Calculated properties

When orthorhombic Ni<sub>5</sub>RhWTa (Amm2, no. 38) is calculated with hybrid DFT (HSE06), the N(E) within ~0.2 eV of E<sub>F</sub> is 0.316 states/eV per atom.